the 4H-Ag (11-20) surface in #194 (film thickness 5.7 Å) was studied in SCC-DFTB (tight binding), where its surface energy equals 1.18 J/m². In experiments on Ag (Fm-3m), the mean surface energy is 1.1 J/m². Within DFT-PBEsol, Ir5V3 in #38 is found to have a calculated E_gap of 0.00 eV. The (10-10) surface of Zr2Co3Al in P63/mmc (13.1 Å film) was studied in DFT (LDA) (remark: doubtful: it includes the strain energy of another functional's geometry), where its surface energy equals 2.67 J/m². the AlGaNAs (110) surface in #17 (film thickness 10.7 Å) was studied in DFT (LDA), where its VBM depth below vacuum equals 4.98 eV. A titanium substitutional on hafnium in Co4Hf2ScSi4 in #12 (1 in every 6 substituted) was studied in EV93, where its electronic density of states near the Fermi level (within about 0.4 eV) equals 0.638 states/eV per atom. Within optPBE-vdW, Hg4Cd2S3Se3 in #8 is found to have a bulk modulus B of 46 GPa. Within r²SCAN+SOC, the WTa11 (010) surface in #65 (film thickness 6.9 Å) is found to have an electronic density of states near the Fermi level (within about 0.2 eV) of 1.267 states/eV per atom. Within DD-RSH-CAM, a neutral sulfur-site vacancy (site 4 of 5) in Pt4SnS10 in #12 (30-atom simulation cell) is found to have a calculated width of the largest electronic gap close to EF of 0.907 eV and a calculated energy gap between occupied and unoccupied states of 0.907 eV. The (001) surface of FrSnTe3 in P-1 (7.1 Å film) was studied in DFT-PBEsol, where its calculated lowest direct bandgap equals 0.550 eV. Within rVV10, Zr2Hf2S7Te in #6 is found to have an electronic density of states near the Fermi level (within about 0.4 eV) of 0.171 states/eV per atom. Within DFT-PBEsol, the HfZnN2 (11-20) surface in #156 (film thickness 6.5 Å) is found to have a calculated lowest direct bandgap of 2.159 eV. Within PET-MAD-S 1.6+D3(BJ) (machine-learned potential), a nanosheet of rhombohedral As2Te3 (2 layers thick) is found to have a cleavage energy of 0.39 J/m².